First-principles data

1. amorphous 1:2:1 indium-gallium-zinc oxide, O atom (neighbours Ga at 1.86 Å (which has 3 O), Ga at 2.01 Å (5 O), In at 2.14 Å (6 O), Zn at 2.21 Å (5 O); 3.04 Å from the defect) at an O vacancy (charge +1; the missing O was bonded to 1 In, 2 Ga and 1 Zn; nearest metals Ga at 1.8 Å, In at 2.4 Å, Ga at 2.4 Å, Zn at 2.4 Å and Ga at 3.5 Å): HSE06 on r²SCAN geometries (remark: a learned potential made the glass; this form is never the stable one in HSE06) local s spin magnetization inside the PAW sphere 0.005 electrons, p-orbital spin population in the atom's PAW sphere 0.054 electrons
2. amorphous 1:1:2 indium-gallium-zinc oxide, Ga atom (neighbours O at 1.79, 1.82 and 1.84 Å; nearest metal Ga at 2.90 Å; 2.04 Å from the defect) at an O vacancy (charge +1; the missing O was bonded to 2 Ga and 1 Zn; nearest metals Ga at 1.6 Å, Ga at 2.0 Å, Zn at 2.3 Å, Zn at 3.5 Å and Ga at 3.6 Å): HSE06 on r²SCAN geometries (remark: a learned potential made the glass; this form is never the stable one in HSE06) local s spin magnetization inside the PAW sphere 0.011 electrons, p-orbital spin population in the atom's PAW sphere 0.034 electrons, d spin density integrated over the atom's PAW sphere 0.013 electrons
3. amorphous In-Zn oxide (In:Zn = 1:3), O atom (neighbours Zn at 1.95 Å (which has 4 O), Zn at 1.99 Å (5 O), Zn at 2.05 Å (4 O), In at 2.31 Å (5 O); H at 2.22 Å; 2.22 Å from the defect) at interstitial H (charge 0; as H on metal; nearest metals Zn at 1.8 Å, Zn at 2.0 Å, In at 2.3 Å, In at 3.0 Å and Zn at 3.1 Å): LAK on r²SCAN geometries (remark: a learned potential made the glass; the structure isn't a minimum in HSE06; this form is never the stable one in HSE06) local s spin magnetization inside the PAW sphere 0.006 electrons, p-orbital spin population in the atom's PAW sphere 0.151 electrons
4. amorphous 2:1:1 indium-gallium-zinc oxide, In atom (neighbours O at 2.09, 2.12, 2.19, 2.24 and 2.33 Å; H at 2.07 Å; nearest metal Zn at 3.05 Å; 2.07 Å from the defect) at interstitial H (charge 0; as H on metal; nearest metals Zn at 1.7 Å, In at 2.1 Å, Zn at 2.6 Å, In at 2.8 Å and In at 3.0 Å): LAK on r²SCAN geometries (remark: a learned potential made the glass; the structure isn't a minimum in HSE06; this form is never the stable one in HSE06) local s spin magnetization inside the PAW sphere -0.004 electrons, p-orbital spin population in the atom's PAW sphere 0.002 electrons, d spin density integrated over the atom's PAW sphere 0.008 electrons
5. amorphous form of InGaZnO4, O atom (neighbours Ga at 1.88 Å (which has 5 O), Zn at 1.96 Å (3 O), In at 2.07 Å (4 O); 2.64 Å from the defect) at an O vacancy (charge +1; the missing O was bonded to 1 In, 1 Ga and 1 Zn; nearest metals Ga at 1.7 Å, Zn at 2.1 Å, In at 2.2 Å, Zn at 2.8 Å and Zn at 3.0 Å): LAK on r²SCAN geometries (remark: a learned potential made the glass; this form is never the stable one in HSE06) local s spin magnetization inside the PAW sphere 0.002 electrons, p-orbital spin population in the atom's PAW sphere 0.054 electrons
6. a-Ga-Zn-O (cation ratio Ga:Zn = 5:1), O atom (neighbours Ga at 1.88 Å (which has 4 O), Ga at 1.88 Å (4 O), Ga at 1.92 Å (3 O); 2.96 Å from the defect) at an O vacancy holding one H (charge 0; as H on metal; the missing O was bonded to 2 Ga and 1 Zn; nearest metals Ga at 1.6 Å, Ga at 1.8 Å, Zn at 2.2 Å, Ga at 2.9 Å and Ga at 3.1 Å): HSE06 on r²SCAN geometries (remark: a learned potential made the glass; it may ionize in a larger cell; this form is never the stable one in HSE06) local s spin magnetization inside the PAW sphere 0.007 electrons, p-orbital spin population in the atom's PAW sphere 0.056 electrons
7. amorphous 1:3:6 indium-gallium-zinc oxide, Zn atom (neighbours O at 1.89, 1.95 and 2.00 Å; H at 1.67 Å; nearest metal Zn at 3.01 Å; 1.67 Å from the defect) at an O vacancy holding one H (charge 0; as H on metal; the missing O was bonded to 1 In, 2 Ga and 1 Zn; nearest metals Ga at 1.7 Å, Ga at 1.9 Å, Zn at 1.9 Å, In at 2.6 Å and Ga at 3.2 Å): LAK on r²SCAN geometries (remark: a learned potential made the glass; this form is never the stable one in HSE06) local s spin magnetization inside the PAW sphere 0.008 electrons, p-orbital spin population in the atom's PAW sphere 0.013 electrons, d spin density integrated over the atom's PAW sphere 0.014 electrons
8. a-Ga-Zn-O (cation ratio Ga:Zn = 1:1), O atom (neighbours Ga at 1.90 Å (which has 4 O), Ga at 1.93 Å (4 O), Zn at 1.99 Å (3 O), Zn at 2.20 Å (4 O); 2.45 Å from the defect) at an O vacancy holding two H (charge +1; as two H on metals; the missing O was bonded to 2 Ga and 1 Zn; nearest metals Ga at 2.0 Å, Zn at 2.0 Å, Ga at 2.4 Å, Zn at 3.1 Å and Ga at 3.2 Å): LAK on r²SCAN geometries (remark: a learned potential made the glass; the structure isn't a minimum in HSE06; this form is never the stable one in HSE06) local s spin magnetization inside the PAW sphere 0.005 electrons, p-orbital spin population in the atom's PAW sphere 0.047 electrons
9. amorphous 3:1:1 indium-gallium-zinc oxide, In atom (neighbours O at 1.97, 2.04, 2.09 and 2.10 Å; nearest metal In at 3.06 Å; 2.56 Å from the defect) at an O vacancy (charge +1; the missing O was bonded to 4 In; nearest metals In at 2.1 Å, In at 2.2 Å, In at 2.6 Å, In at 2.6 Å and In at 3.7 Å): LAK on r²SCAN geometries (remark: a learned potential made the glass; it may ionize in a larger cell; this form is never the stable one in HSE06) local s spin magnetization inside the PAW sphere 0.003 electrons, p-orbital spin population in the atom's PAW sphere -0.002 electrons, d spin density integrated over the atom's PAW sphere 0.000 electrons
10. a-Ga-Zn-O (cation ratio Ga:Zn = 1:2), Zn atom (neighbours O at 1.88, 1.94, 1.97 and 2.01 Å; nearest metal Ga at 2.98 Å; 5.96 Å from the defect) at an O vacancy holding one H (charge 0; as H on metal; the missing O was bonded to 4 Zn; nearest metals Zn at 1.7 Å, Zn at 2.0 Å, Zn at 2.3 Å, Zn at 2.7 Å and Zn at 3.2 Å): r2SCAN (remark: a learned potential made the glass; it may ionize in a larger cell; this form is never the stable one in HSE06) local s spin magnetization inside the PAW sphere 0.003 electrons, p-orbital spin population in the atom's PAW sphere 0.004 electrons, d spin density integrated over the atom's PAW sphere 0.003 electrons
11. a-Ga-Zn-O (cation ratio Ga:Zn = 1:5), Zn atom (neighbours O at 1.95, 1.97, 1.98 and 2.10 Å; nearest metal Zn at 2.69 Å; 5.27 Å from the defect) at an O vacancy (charge +1; the missing O was bonded to 4 Zn; nearest metals Zn at 1.8 Å, Zn at 1.9 Å, Zn at 2.4 Å, Zn at 3.0 Å and Zn at 3.1 Å): HSE06 on r²SCAN geometries (remark: a learned potential made the glass; this form is never the stable one in HSE06) local s spin magnetization inside the PAW sphere 0.002 electrons, p-orbital spin population in the atom's PAW sphere 0.002 electrons, d spin density integrated over the atom's PAW sphere 0.001 electrons
12. amorphous 2:1:3 indium-gallium-zinc oxide, In atom (neighbours O at 2.03, 2.15, 2.16, 2.16 and 2.30 Å; nearest metal Ga at 3.08 Å; 6.15 Å from the defect) at an O vacancy (charge +1; the missing O was bonded to 3 In and 1 Zn; nearest metals In at 2.3 Å, In at 2.4 Å, Zn at 2.5 Å, In at 2.8 Å and Ga at 3.0 Å): LAK on r²SCAN geometries (remark: a learned potential made the glass; this form is never the stable one in HSE06) local s spin magnetization inside the PAW sphere 0.001 electrons, p-orbital spin population in the atom's PAW sphere -0.001 electrons, d spin density integrated over the atom's PAW sphere 0.001 electrons
13. a-In-Ga-O (cation ratio In:Ga = 1:1), O atom (neighbours Ga at 1.86 Å (which has 4 O), In at 2.15 Å (5 O), In at 2.18 Å (4 O); 3.04 Å from the defect) at an O vacancy (charge +1; the missing O was bonded to 2 In and 1 Ga; nearest metals Ga at 1.7 Å, In at 1.9 Å, In at 2.7 Å, Ga at 3.1 Å and Ga at 3.2 Å): HSE06 on r²SCAN geometries (remark: a learned potential made the glass; this form is never the stable one in HSE06) local s spin magnetization inside the PAW sphere 0.008 electrons, p-orbital spin population in the atom's PAW sphere 0.087 electrons
14. amorphous In-Zn oxide (In:Zn = 1:5), Zn atom (neighbours O at 1.90, 1.95 and 2.09 Å; nearest metal Zn at 2.66 Å; 1.29 Å from the defect) with the most spin in its sphere at an O vacancy (charge +1; the missing O was bonded to 1 In and 3 Zn; nearest metals Zn at 1.3 Å, Zn at 1.7 Å, Zn at 2.3 Å, In at 2.6 Å and Zn at 3.3 Å): LAK on r²SCAN geometries (remark: a learned potential made the glass; it may ionize in a larger cell; this form is never the stable one in HSE06) local s spin magnetization inside the PAW sphere 0.061 electrons, p-orbital spin population in the atom's PAW sphere 0.055 electrons, d spin density integrated over the atom's PAW sphere 0.004 electrons
15. amorphous 1:3:2 indium-gallium-zinc oxide, Ga atom (neighbours O at 1.79, 1.82 and 1.84 Å; nearest metal Ga at 2.67 Å; 1.87 Å from the defect) at an O vacancy (charge +1; the missing O was bonded to 2 Ga and 1 Zn; nearest metals Ga at 1.9 Å, Ga at 1.9 Å, Zn at 2.8 Å, Ga at 3.2 Å and Ga at 3.3 Å): HSE06 on r²SCAN geometries (remark: a learned potential made the glass; this form is never the stable one in HSE06) local s spin magnetization inside the PAW sphere 0.035 electrons, p-orbital spin population in the atom's PAW sphere 0.081 electrons, d spin density integrated over the atom's PAW sphere 0.019 electrons
16. amorphous In-Zn oxide (In:Zn = 2:1), In atom (neighbours O at 2.07, 2.13, 2.15, 2.23 and 2.24 Å; nearest metal Zn at 3.03 Å; 2.29 Å from the defect) at an O vacancy (charge +1; the missing O was bonded to 3 In; nearest metals In at 1.8 Å, In at 2.3 Å, In at 3.4 Å, In at 3.6 Å and In at 3.7 Å): HSE06 on r²SCAN geometries (remark: a learned potential made the glass; it may ionize in a larger cell; this form is never the stable one in HSE06) local s spin magnetization inside the PAW sphere 0.026 electrons, p-orbital spin population in the atom's PAW sphere 0.026 electrons, d spin density integrated over the atom's PAW sphere 0.011 electrons
17. amorphous In-Ga-Zn oxide (In:Ga:Zn = 2:3:1), In atom (neighbours O at 2.10, 2.12, 2.13, 2.25 and 2.27 Å; nearest metal Ga at 3.09 Å; 4.74 Å from the defect) at an O vacancy (charge +1; the missing O was bonded to 1 In, 1 Ga and 1 Zn; nearest metals In at 1.9 Å, Zn at 2.3 Å, Ga at 2.6 Å, In at 3.0 Å and In at 3.2 Å): LAK on r²SCAN geometries (remark: a learned potential made the glass; this form is never the stable one in HSE06) local s spin magnetization inside the PAW sphere 0.003 electrons, p-orbital spin population in the atom's PAW sphere 0.001 electrons, d spin density integrated over the atom's PAW sphere 0.000 electrons
18. a-In-Ga-O (cation ratio In:Ga = 1:2), O atom (neighbours Ga at 1.86 Å (which has 4 O), In at 2.07 Å (4 O), In at 2.08 Å (5 O); 1.92 Å from the defect) at an O vacancy (charge +1; the missing O was bonded to 4 In; nearest metals In at 2.2 Å, In at 2.3 Å, In at 2.3 Å, Ga at 3.3 Å and Ga at 3.6 Å): r2SCAN (remark: a learned potential made the glass; it may ionize in a larger cell; this form is never the stable one in HSE06) local s spin magnetization inside the PAW sphere 0.012 electrons, p-orbital spin population in the atom's PAW sphere 0.037 electrons
19. amorphous 5:1:6 indium-gallium-zinc oxide, H atom (neighbours Zn at 1.77 Å (which has 3 O), Zn at 1.78 Å (5 O), Zn at 1.80 Å (5 O); nearest O at 2.40 and 2.46 Å) at interstitial H (charge 0; as H on metal; nearest metals Zn at 1.8 Å, Zn at 1.8 Å, Zn at 1.8 Å, In at 2.9 Å and Zn at 3.3 Å): HSE06 on r²SCAN geometries (remark: a learned potential made the glass; the structure isn't a minimum in HSE06; this form is never the stable one in HSE06) local s spin magnetization inside the PAW sphere 0.147 electrons
20. amorphous 1:4:1 indium-gallium-zinc oxide, O atom (neighbours Ga at 1.88 Å (which has 5 O), Ga at 1.89 Å (5 O), Ga at 2.02 Å (5 O); H at 2.18 Å; 2.18 Å from the defect) at interstitial H (charge 0; as H on metal; nearest metals Zn at 2.0 Å, Ga at 2.1 Å, Ga at 2.6 Å, Ga at 2.9 Å and Ga at 3.2 Å): r2SCAN (remark: a learned potential made the glass; this form is never the stable one in HSE06) local s spin magnetization inside the PAW sphere 0.006 electrons, p-orbital spin population in the atom's PAW sphere 0.109 electrons
21. amorphous form of Ga2O3, Ga atom (neighbours O at 1.88, 1.91, 1.97 and 1.98 Å; H at 1.61 Å; nearest metal Ga at 2.83 Å; 1.61 Å from the defect) at an O vacancy holding one H (charge 0; as H on metal; the missing O was bonded to 3 Ga; nearest metals Ga at 1.7 Å, Ga at 1.8 Å, Ga at 2.1 Å, Ga at 3.4 Å and Ga at 3.4 Å): LAK on r²SCAN geometries (remark: a learned potential made the glass; this form is never the stable one in HSE06) local s spin magnetization inside the PAW sphere 0.025 electrons, p-orbital spin population in the atom's PAW sphere 0.028 electrons, d spin density integrated over the atom's PAW sphere 0.006 electrons
22. a-Ga-Zn-O (cation ratio Ga:Zn = 2:1), O atom (neighbours Ga at 1.86 Å (which has 4 O), Ga at 1.86 Å (4 O), Ga at 1.99 Å (4 O); 2.73 Å from the defect) at an O vacancy (charge +1; the missing O was bonded to 2 Ga and 1 Zn; nearest metals Zn at 1.6 Å, Ga at 1.7 Å, Ga at 3.1 Å, Ga at 3.3 Å and Ga at 3.3 Å): r2SCAN (remark: a learned potential made the glass; this form is never the stable one in HSE06) local s spin magnetization inside the PAW sphere 0.013 electrons, p-orbital spin population in the atom's PAW sphere 0.048 electrons
23. a-In-Ga-O (cation ratio In:Ga = 1:5), Ga atom (neighbours O at 1.78, 1.81 and 1.81 Å; H at 1.88 Å; nearest metal In at 3.06 Å; 1.88 Å from the defect) at an O vacancy holding two H (charge +1; as H2; the missing O was bonded to 1 In and 2 Ga; nearest metals Ga at 1.9 Å, Ga at 2.2 Å, In at 2.4 Å, Ga at 3.3 Å and Ga at 3.6 Å): HSE06 on r²SCAN geometries (remark: a learned potential made the glass; this form is never the stable one in HSE06) local s spin magnetization inside the PAW sphere 0.012 electrons, p-orbital spin population in the atom's PAW sphere 0.029 electrons, d spin density integrated over the atom's PAW sphere 0.014 electrons
24. amorphous 3:2:1 indium-gallium-zinc oxide, Ga atom (neighbours O at 1.82, 1.87, 1.88 and 1.90 Å; nearest metal Zn at 2.99 Å; 2.31 Å from the defect) at an O vacancy (charge +1; the missing O was bonded to 2 In and 2 Ga; nearest metals In at 2.1 Å, Ga at 2.3 Å, In at 2.3 Å, Ga at 2.4 Å and In at 3.0 Å): r2SCAN (remark: a learned potential made the glass; it may ionize in a larger cell; this form is never the stable one in HSE06) local s spin magnetization inside the PAW sphere 0.005 electrons, p-orbital spin population in the atom's PAW sphere 0.002 electrons, d spin density integrated over the atom's PAW sphere 0.002 electrons